r²SCAN gives Sc2BiS (R-3m) a formation energy per atom of -1.42 eV/atom.